Simulation summary

crystal; symmetry; method; remark; net magnetization [μ_B/atom]
Fe₄O₈H₃; P1, #1; r2SCAN+rVV10; -; 0.00
Be₅W; F4̄3m, #216; r²SCAN; -; 0.00
Zr2AlGe2; P4/mbm; r²SCAN; -; 0.00
HgCsI₂Br; Pbam, #55; r2SCAN+rVV10; -; 0.00
TaNF; I4/mmm, #139; r²SCAN; -; 0.00
PdRb₂I₅Br; I4mm, #107; r2SCAN+rVV10; -; 0.00
TcVI₆; Cc, #9; r2SCAN+rVV10; -; 0.00
massicot (lead monoxide); -; optB86b-vdW; -; 0.00
hexagonal InNi₂; P6₃/mmc, #194; r²SCAN; -; 0.00
Al₃Pa; R3̄m, #166; r²SCAN; -; 0.00
SnLiS₂; R3̄m, #166; GGA-PBE; -; 0.00
W2CoIr4Ga; P4/mmm; r²SCAN; -; 0.00
Mn₂KO₄; P2₁/m, #11; GGA-PBE; -; 0.71
Na₂MnO₄ (sodium manganate(VI)); Cmcm, #63; r2SCAN+U+rVV10; the magnetic order is undecided; 0.14
MnPdGa4; F222; r²SCAN; -; 0.00
BaCdO2; R-3m; r2SCANh; -; 0.00
Sn₂Hf₃K₄S₁₀; P1̄, #2; r2SCAN+rVV10; -; 0.00
Sn₂Ni₃Sm; P6/mmm, #191; GGA-PBE; 4f moments left out; 0.00
CoRb₂H₅; Fmm2, #42; r²SCAN; -; 0.00
PdFe₃Sm₄O₁₂; P1̄, #2; r²SCAN; 4f moments left out; 0.05
Mn₂Ca; P6₃/mmc, #194; r²SCAN; -; 0.00
SrGeO₃ (strontium germanate); Cmcm, #63; HSE06; -; 0.00
CoTeBr; P3m1, #156; r2SCAN+rVV10; -; 0.00
Be₂Ir₂Si; I4/mmm, #139; r²SCAN; -; 0.00
Mn₂Ge; F4̄3m, #216; r²SCAN; -; 0.09
Mg2Ag; Pnma; GGA-PBE; -; 0.00
Cu2ZnSiS4; Pmn21; GGA-PBEsol; -; 0.00
CdCuMg₂La₄; P4/mmm, #123; r²SCAN; -; 0.07
pyrite-type ruthenium ditelluride; -; r2SCAN+rVV10; -; 0.00
Ta₂LaLi₂O₇; I4/mmm, #139; r²SCAN; -; 0.00
Ba3La4O9; R3; r²SCAN; -; 0.00
delafossite LuAgO₂; R3̄m, #166; r²SCAN; -; 0.00